DFT results

orthorhombic Sr5Rh14B10(011) (Fmmm) by r²SCAN => work function 3.5 eV
MgRh3 (Pm-3m), (221) surface by r²SCAN => work function 4.4 eV